[GGA-PBEsol] Ni3Si (Pm-3m): mean Fermi velocity = 1.661 10⁵ m/s
[WC] ScInAlN3 (P-3m1), P-3m1 ordering, 33% unlike pairs: calculated band gap = 1.62 eV